First-principles data

Within LDA, polar orthorhombic (Pca21) HfO2 with Sn on 6.25% of the cation sites and uncompensated vacancies on 1.56% of the O sites (stress-free, one quasi-random Hf30Sn2O63 cell, single domain, axis 1 the long one and 3 along the polarization as counted from fluorite) (remark: not checked against measurements) is found to have an elastic stiffness constant C11 of 396 GPa, an elastic stiffness constant C22 of 388 GPa, an elastic stiffness constant C33 of 383 GPa, an elastic stiffness constant C23 of 129 GPa, an elastic stiffness constant C13 of 119 GPa and an elastic stiffness constant C12 of 153 GPa.
Within r2SCAN+rVV10, wurtzite Al₀.₈₃Sc₀.₁₇N containing 33.3 at.% gallium relative to total cations (unstressed single-domain crystal, disorder represented by a single Al₂₄Ga₁₆Sc₈N₄₈ quasirandom cell) (remark: not checked against measurements) is found to have an elastic stiffness constant C11 of 338 GPa, an elastic stiffness constant C12 of 143 GPa, an elastic stiffness constant C13 of 120 GPa, an elastic stiffness constant C33 of 306 GPa and an elastic stiffness constant C44 of 98 GPa.
Within r²SCAN, wurtzite-structure AlN containing 4.17 at.% lithium and 8.33 at.% silicon relative to total cations (unstressed single-domain crystal, disorder represented by a single Al₄₂Si₄Li₂N₄₈ quasirandom cell) (remark: not checked against measurements) is found to have an elastic stiffness constant C11 of 393 GPa, an elastic stiffness constant C12 of 131 GPa, an elastic stiffness constant C13 of 102 GPa, an elastic stiffness constant C33 of 374 GPa and an elastic stiffness constant C44 of 121 GPa.
Within PBEsol, Pca2_1 HfO₂:(La,Ce) with 12.5% La and 6.25% Ce on the cation sublattice and 3.12% charge-compensating V_O on the O sublattice (stress-free, one Hf₂₆La₄Ce₂O₆₂ SQS, monodomain, 1 = long axis, 3 = polarization direction with fluorite as the nonpolar reference) (remark: not checked against measurements; the polar phase is strongly distorted) is found to have an elastic stiffness constant C11 of 326 GPa, an elastic stiffness constant C22 of 365 GPa, an elastic stiffness constant C33 of 361 GPa, an elastic stiffness constant C23 of 135 GPa, an elastic stiffness constant C13 of 114 GPa and an elastic stiffness constant C12 of 130 GPa.
wurtzite-structure GaN with 6.25% anion-site occupancy by oxygen and 2.08% charge-compensating metal-site vacancies (single-domain configuration, supercell of Ga₄₇N₄₅O₃, σ_ij = 0 for all components) was studied in LDA (remark: not checked against measurements), where its elastic stiffness constant C11 equals 348 GPa, its elastic stiffness constant C12 equals 132 GPa, its elastic stiffness constant C13 equals 97 GPa, its elastic stiffness constant C33 equals 384 GPa and its elastic stiffness constant C44 equals 91 GPa.
the polar Pca2₁ phase of HfO₂ with 18.8 cat.% Nd and compensating vacancies on 4.69% of O sites (stress-free, one Hf₂₆Nd₆O₆₁ SQS, monodomain, 1 = long axis, 3 = polarization direction with fluorite as the nonpolar reference) was studied in PBEsol (remark: not checked against measurements; the polar phase is strongly distorted), where its elastic stiffness constant C11 equals 342 GPa, its elastic stiffness constant C22 equals 352 GPa, its elastic stiffness constant C33 equals 351 GPa, its elastic stiffness constant C23 equals 131 GPa, its elastic stiffness constant C13 equals 118 GPa and its elastic stiffness constant C12 equals 131 GPa.
wurtzite-structure GaN containing 12.5 at.% magnesium and 4.17 at.% molybdenum relative to total cations (unstressed single-domain crystal, disorder represented by a single Ga₄₀Mg₆Mo₂N₄₈ quasirandom cell) was studied in LDA (remark: not checked against measurements), where its elastic stiffness constant C11 equals 320 GPa, its elastic stiffness constant C12 equals 131 GPa, its elastic stiffness constant C13 equals 101 GPa, its elastic stiffness constant C33 equals 327 GPa and its elastic stiffness constant C44 equals 83 GPa.
HfO₂, polar orthorhombic Pca21 structure, O sublattice 4.69% vacant with no charge compensation (zero stress, Hf₃₂O₆₁ supercell, single domain, axis 1 ∥ long axis, axis 3 ∥ P (fluorite reference)) was studied in PBEsol (remark: not checked against measurements), where its elastic stiffness constant C11 equals 382 GPa, its elastic stiffness constant C22 equals 373 GPa, its elastic stiffness constant C33 equals 338 GPa, its elastic stiffness constant C23 equals 119 GPa, its elastic stiffness constant C13 equals 113 GPa and its elastic stiffness constant C12 equals 149 GPa.
Within LDA, wurtzite GaN with Mg on 8.33% of the cation sites and Ti on 8.33% of the cation sites ((0001) film at 0% biaxial strain, one quasi-random Ga40Mg4Ti4N48 cell, single domain) (remark: not checked against measurements) is found to have an elastic stiffness constant C11 of 332 GPa, an elastic stiffness constant C12 of 139 GPa, an elastic stiffness constant C13 of 109 GPa, an elastic stiffness constant C33 of 343 GPa and an elastic stiffness constant C44 of 86 GPa.
Within HSE06, wurtzite AlN co-doped with 25% Mg and 25% Zr on the cation sublattice, with the dopants forming complete columns along the c axis (single-domain configuration, supercell of Al₂₄Mg₁₂Zr₁₂N₄₈, σ_ij = 0 for all components) (remark: not checked against measurements) is found to have an elastic stiffness constant C11 of 286 GPa, an elastic stiffness constant C12 of 145 GPa, an elastic stiffness constant C13 of 117 GPa, an elastic stiffness constant C33 of 203 GPa and an elastic stiffness constant C44 of 104 GPa.
hafnium-doped wurtzite AlN (6.25% of the cation sites) with 2.08% compensating cation vacancies ((0001) layer biaxially strained by -2%, one quasi-random Al₄₄Hf₃N₄₈ structure, one polar domain) was studied in r2SCAN+rVV10 (remark: not checked against measurements), where its elastic stiffness constant C11 equals 403 GPa, its elastic stiffness constant C12 equals 167 GPa, its elastic stiffness constant C13 equals 114 GPa, its elastic stiffness constant C33 equals 385 GPa and its elastic stiffness constant C44 equals 101 GPa.
Within r2SCAN+rVV10, silicon-doped wurtzite AlN (6.25% of the cation sites) with 2.08% compensating cation vacancies ((0001) layer biaxially strained by -2%, one quasi-random Al₄₄Si₃N₄₈ structure, one polar domain) (remark: not checked against measurements) is found to have an elastic stiffness constant C11 of 436 GPa, an elastic stiffness constant C12 of 166 GPa, an elastic stiffness constant C13 of 107 GPa, an elastic stiffness constant C33 of 431 GPa and an elastic stiffness constant C44 of 111 GPa.
the polar Pca2₁ phase of ZrO₂ with 9.38 cat.% Zn and compensating vacancies on 4.69% of O sites (stress-free, one Zr₂₉Zn₃O₆₁ SQS, monodomain, 1 = long axis, 3 = polarization direction with fluorite as the nonpolar reference) was studied in PBEsol (remark: not checked against measurements), where its elastic stiffness constant C11 equals 315 GPa, its elastic stiffness constant C22 equals 325 GPa, its elastic stiffness constant C33 equals 336 GPa, its elastic stiffness constant C23 equals 132 GPa, its elastic stiffness constant C13 equals 117 GPa and its elastic stiffness constant C12 equals 133 GPa.
Within LDA, wurtzite AlN with Mg on 16.7% of the cation sites and Ti on 16.7% of the cation sites ((0001) film at +2% biaxial strain, one quasi-random Al32Mg8Ti8N48 cell, single domain) (remark: not checked against measurements) is found to have an elastic stiffness constant C11 of 304 GPa, an elastic stiffness constant C12 of 131 GPa, an elastic stiffness constant C13 of 127 GPa, an elastic stiffness constant C33 of 167 GPa and an elastic stiffness constant C44 of 109 GPa.
the polar Pca2₁ phase of HfO₂ with 18.8 cat.% Sm and compensating vacancies on 4.69% of O sites (stress-free, one Hf₂₆Sm₆O₆₁ SQS, monodomain, 1 = long axis, 3 = polarization direction with fluorite as the nonpolar reference) was studied in r2SCAN+rVV10 (remark: not checked against measurements; the polar phase is strongly distorted), where its elastic stiffness constant C11 equals 348 GPa, its elastic stiffness constant C22 equals 385 GPa, its elastic stiffness constant C33 equals 377 GPa, its elastic stiffness constant C23 equals 135 GPa, its elastic stiffness constant C13 equals 119 GPa and its elastic stiffness constant C12 equals 132 GPa.
Pca2_1 ZrO₂:(La,Gd) with 6.25% La and 6.25% Gd on the cation sublattice and 3.12% charge-compensating V_O on the O sublattice (stress-free, one Zr₂₈La₂Gd₂O₆₂ SQS, monodomain, 1 = long axis, 3 = polarization direction with fluorite as the nonpolar reference) was studied in r2SCAN+rVV10 (remark: not checked against measurements; the polar phase is strongly distorted), where its elastic stiffness constant C11 equals 306 GPa, its elastic stiffness constant C22 equals 375 GPa, its elastic stiffness constant C33 equals 371 GPa, its elastic stiffness constant C23 equals 136 GPa, its elastic stiffness constant C13 equals 102 GPa and its elastic stiffness constant C12 equals 138 GPa.